DFT results

Within HSE06 ΔSCF on r²SCAN+rVV10 geometries, an O atom (in C4H13N2OV; bonded to H and V; accepting 2 H bonds from O) of the adsorbed product of the step O-V(NMe2)3* + H2O → O-V(NMe2)2(OH)* + HNMe2 (earlier: V(NMe2)4 binds at O-H and loses NMe2 as HNMe2) on silanol-terminated SiO₂ (α-cristobalite, (101) face) with 4.9 single ≡Si–OH sites per nm² (areal coverage of 0.61 per square nanometer) (remark: its lab check passed, but had no case like this; the product may have lower forms) is found to have a core-level O 1s binding energy (from the vacuum level of the adsorbate-free surface, calibrated to one measured line) of 537.82 eV and a core-level O 1s binding-energy shift (relative to the substrate's own line) of -0.13 eV.
An O atom (in C4H10AlO; bonded to C and Al, and to Al of the surface) of the adsorbed product of the step AlMe2(OiPr) → AlMe(OiPr)* + Me* on adsorbate-free Al(111) (areal coverage of 0.91 per square nanometer) was studied in r²SCAN ΔSCF on r²SCAN+rVV10 geometries (remark: its lab check passed, but had no case like this; the product may have lower forms), where its core-level O 1s binding energy (from the Fermi level, calibrated to one measured line) equals 532.23 eV.
Within r²SCAN ΔSCF on r²SCAN+rVV10 geometries, a surface O atom (bonded to 3 Hf, and to Hf of the adsorbate; 1.5 Å below the adsorbate-free surface's top heavy atom) beside reacted Hf(NMe2)4 (split into C6H19HfN3 (with H from the slab, on Hf and O) and C2H7N (with H from the slab, with no bond to the surface)) on hydroxylated monoclinic HfO2(-111), with 2.3 terminal OH, 2.3 bridging OH and 2.3 H2O per nm² (coverage 0.76 per nm²) (remark: its lab check passed, but had no case like this; other products may be lower) is found to have a core-level O 1s binding energy (from the vacuum level of the adsorbate-free surface, calibrated to one measured line) of 534.74 eV, a core-level O 1s binding-energy shift (relative to the substrate's own line) of 0.01 eV, an initial-state part of the O 1s shift (relative to the substrate's own line) of 0.09 eV and a final-state (screening) part of the O 1s shift (relative to the substrate's own line) of -0.08 eV.
Within r²SCAN ΔSCF on r²SCAN+rVV10 geometries, an O atom (in C2H6InO; bonded to H and In, and to Zn of the surface) of the adsorbed product of the step O-InEt2* + H2O → O-InEt(OH)* + C2H6 (earlier: InEt3 binds at O-H and loses Et as C2H6) on hydroxylated wurtzite ZnO(0001), with 5.6 bridging OH per nm² (coverage 0.92 per nm²) (remark: its lab check passed, but had no case like this; the slab has an unscreened polarization field; the slab's own field lowers the top's lines by roughly 0.2 eV against the substrate's; the product may have lower forms) is found to have a core-level O 1s binding energy (from the vacuum level of the adsorbate-free surface, calibrated to one measured line) of 534.65 eV, a core-level O 1s binding-energy shift (relative to the substrate's own line) of 1.38 eV and an initial-state part of the O 1s shift (relative to the substrate's own line) of 0.37 eV.
A surface O atom (bonded to 2 Al, and to Al of the adsorbate; level with the adsorbate-free surface's top heavy atom) beside the adsorbed product of the step O-AlMe(OiPr)* + H2O → O-Al(OH)(OiPr)* + CH4 (earlier: AlMe2(OiPr) monomer binds at O-H and loses Me as CH4) on hydroxylated α-Al₂O₃(0001) surface with 15.3 bridging OH groups per nm² (areal coverage of 0.73 per square nanometer) was studied in HSE06 ΔSCF on r²SCAN+rVV10 geometries (remark: its lab check passed, but had no case like this; the product may have lower forms), where its core-level O 1s binding energy (from the vacuum level of the adsorbate-free surface, calibrated to one measured line) equals 533.77 eV and its core-level O 1s binding-energy shift (relative to the substrate's own line) equals -0.39 eV.
Within r²SCAN ΔSCF on r²SCAN+rVV10 geometries, a surface O atom (bonded to H and Pt; 0.9 Å above the adsorbate-free surface's top heavy atom) beside the adsorbed product of the step Ru(dmbd)(CO)3 → C9H9O3Ru* + H* (Ru(dmbd)(CO)3 dissociates at a C-H bond of one of the diene's methyls; dmbd = 2,3-dimethylbutadiene) on O-covered Pt(111) (0.25 ML, fcc sites, 2×2) (areal coverage of 0.94 per square nanometer) (remark: its lab check passed, but had no case like this; the program warned about the relaxation's electronic state; the product may have lower forms) is found to have a core-level O 1s binding energy (from the Fermi level, calibrated to one measured line) of 529.48 eV.